Simulation summary

α-cristobalite SiO2(101) with 4.9 single silanols per nm², band of the antisymmetric Ir-C stretch of CH bonded to two C and Ir (mixed with the skeletal bend at CH bonded to two C and Ir; rock of CH2 bonded to two C; the higher in wavenumber of 2 such; 2 modes per cell) at the reacting site after the step O-H* + Ir(EtCp)(cod) → O-Ir(cod)* + EtCpH (cod = 1,5-cyclooctadiene), 1.6 nm² cell | rev-vdW-DF2 (remark: such values missed their lab check in r2SCAN+rVV10; the product may have lower forms) | intensity-weighted centroid of the harmonic frequencies 497 cm⁻¹
gaseous TiF4(NCMe), name: (acetonitrile)tetrafluorotitanium | binary-encounter-Bethe (BEB) theory on G0W0 levels//ωB97X-D3(BJ) (remark: not checked against measurements) | total electron-impact ionization cross section at 15 eV 0.233 Å² | total electron-impact ionization cross section at 20 eV 2.63 Å² | total electron-impact ionization cross section at 30 eV 7.02 Å² | total electron-impact ionization cross section at 50 eV 11.5 Å² | total electron-impact ionization cross section at 70 eV 13.3 Å² | total electron-impact ionization cross section at 100 eV 14.0 Å²
diamond-cubic germanium, substitutional manganese atom (MnGe), neutral charge state, spin moment 3 μ_B, defect density 1×10²⁰ cm⁻³ | PBEsol (partly with r2SCAN force constants) + T-matrix and Boltzmann transport (remark: the same calculation in r2SCAN missed its lab check; leaves out scattering by the defect's spin or reorientation; from a small supercell, whose images affect the defect strongly; the host's gap nearly or wholly closes in this functional) | reduction in lattice thermal conductivity at 300 K 53 % | excess thermal resistivity at 300 K 23 m K/kW
the reaction HF* + O* → OH* + F* on Pt(111) | harmonic transition-state theory on r2SCAN+rVV10//rev-vdW-DF2 (remark: the same calculation in rev-vdW-DF2 missed its lab check on barriers) | log10 of the forward rate coefficient in s⁻¹ per surface site at 200 °C, for unit coverages of the reactants 6.0 | log10 of the forward rate coefficient in s⁻¹ per surface site at 300 °C, for unit coverages of the reactants 6.9 | log10 of the forward rate coefficient in s⁻¹ per surface site at 400 °C, for unit coverages of the reactants 7.6
single Sn_Si defect in the first atomic layer of Ti5Si3(0001) (Si/Ti termination) | rev-vdW-DF2 (remark: this method missed its lab check on pure metals) | substitutional energy of Sn at the Si site (reference states: crystalline α-Sn and Si) 0.26 eV | segregation energy ΔE_seg referenced to a like site 5.1 Å beneath the surface (negative values favour this site) -1.21 eV
In-Zn-O in the amorphous phase (In:Zn at. ratio 1:1), In atom (bonded to 5 O; 3.68 Å from the defect) at an O vacancy holding two H (charge 0; as two H on metals; the missing O was bonded to 2 In and 2 Zn; nearest metals Zn at 2.0 Å, In at 2.1 Å, Zn at 2.5 Å, In at 2.7 Å and In at 3.4 Å) | LAK on r2SCAN geometries (remark: such values missed their lab check, which had only other elements; a learned potential made the glass; the structure isn't a minimum in HSE06) | ¹¹⁵In C_Q 126 MHz
gas-phase dissociative ionization e⁻ + GaCl2(hmds) → GaCl(hmds)⁺ + Cl + 2 e⁻, hmds: bis(trimethylsilyl)amido | B2GP-PLYP-D3(BJ)//ωB97X-D3(BJ) (remark: not checked against measurements) | thermochemical onset at 0 K 10.76 eV
non-crystalline HfO2 bearing 6.7 OH nm⁻², then with Cl in place of OH at 5.0 nm⁻², recoil ejection of HfCl from the surface, outward normal recoil of the entire HfCl group, E = 13.25 eV (3 Hf-O + 2 Hf-Cl bonds to the substrate, Hf depth 2.36 Å from the topmost atom), 1.19 nm² lateral cell, 0 K, 1 trajectory, ejected fragment = kicked atoms + ligands carried along − any that split off | r2SCAN molecular dynamics (remark: may be off, as the trajectory didn't conserve energy well; a learned potential made the glass) | perpendicular kinetic energy of the ejecting fragment, t = 14.8 fs 11.68 eV | perpendicular kinetic energy of the ejecting fragment, t = 32.8 fs 8.15 eV | perpendicular kinetic energy of the ejecting fragment, t = 52.3 fs 5.04 eV | perpendicular kinetic energy of the ejecting fragment, t = 79.23 fs 2.87 eV | perpendicular kinetic energy of the ejecting fragment, t = 115.23 fs 1.87 eV | perpendicular kinetic energy of the ejecting fragment, t = 154.23 fs 1.73 eV
hydroxylated monoclinic ZrO2(-111) surface (4.5 bridging OH/nm²), surface Zr atom (bonded to 6 O; 1.2 Å below the adsorbate-free surface's top heavy atom) beside the adsorbed product of the step O-H* + (O)2Zr(C5H5)(NMe2)* → (O)3Zr(C5H5)* + HNMe2 (earlier: ZrCp(NMe2)3 binds at O-H and loses NMe2 as HNMe2, then the grafted group loses NMe2 as HNMe2 to another O-H), surface coverage 0.75 nm⁻² | r2SCAN on r2SCAN+rVV10 geometries (remark: the product may have lower forms) | initial-state Bader charge of Zr (no core hole) 2.67 e | Bader charge on Zr in the core-hole state, including the charge of the hole 2.71 e
single Pd adatom at a close-packed step of Mo(110) | RPBE | step attachment energy at the ascending step edge, relative to the terrace (negative if bound to the step) -0.259 eV
CCCH2CHC(O)O(ads) on Ir(100) | RPBE//rev-vdW-DF2 (remark: the same calculation in rev-vdW-DF2 missed its lab check) | E_form (ref. CH4(g), H2O(g), H2(g)) 7.56 eV
reaction Al(EtCp)(CH3)* → Al(EtCp)* + CH3* on Al/Ir-terminated IrAl(110) | harmonic transition-state theory on r2SCAN+rVV10//rev-vdW-DF2 (remark: the same calculation in rev-vdW-DF2 missed its lab check on barriers; an adsorbate's ring lies on the surface, and has nearly left its metal; close to its periodic image, so may depend on the cell's size; a lower path, on which other bonds change too, may exist; a much lower path may exist) | base-10 logarithm of the forward reaction rate constant in s⁻¹ at 200 °C -7.0 | base-10 logarithm of the forward reaction rate constant in s⁻¹ at 300 °C -3.8 | base-10 logarithm of the forward reaction rate constant in s⁻¹ at 400 °C -1.5
bare β-Ga2O3(010) slab, etch step CH2F2(g) → CH2F (on 1 O) + F (on 2 Ga), with the surface's O-Ga formed (CH2F2 breaking its C-F bond), 1.37 nm² surface cell | r2SCAN+rVV10 (remark: the surface is metastable, as it has a lower form; charges from the smooth valence density) | total Bader charge of the gas-derived atoms at the transition state -0.06 e | total Bader charge Q of the gas-derived atoms in the adsorbed-product structure -0.17 e
antipolar orthorhombic (Pbca) Hf0.5Zr0.5O2 with Ca on 6.25% of the cation sites and compensating vacancies on 3.12% of the O sites, clamped to the polar phase's (001) plane at -2% biaxial strain, in its own lowest orientation, one quasi-random Hf15Zr15Ca2O62 cell | r2SCAN+rVV10 (remark: not checked against measurements) | shortest lattice parameter of the pseudocubic cell 4.944 Å | intermediate pseudocubic lattice parameter 5.152 Å | longest cell edge in the pseudocubic setting 5.269 Å
corundum (alumina), vacancy–gallium complex (VAl–GaAl), charge -2, spin 1/2, about C1 symmetry, nucleus: Al with 6 O at 1.83 to 2.00 Å, 2.0 Å from the atom with the most spin | PBEsol on HSE06 geometries (remark: the isotropic part lacks core polarization) | ²⁷Al isotropic hyperfine coupling constant -10.9 MHz | ²⁷Al dipolar hyperfine coupling b (A_∥ = a_iso + 2b) 0.50 MHz
In-Zn-O in the amorphous phase (In:Zn at. ratio 5:1), O atom (bonded to 4 In; 3.49 Å from the defect) at an O vacancy (charge 0; the missing O was bonded to 1 In and 2 Zn; nearest metals Zn at 1.6 Å, Zn at 1.6 Å, In at 1.8 Å, In at 3.1 Å and In at 3.6 Å) | HSE06 on r2SCAN geometries (remark: such values missed their lab check; a learned potential made the glass) | NQCC C_Q for ¹⁷O 3.11 MHz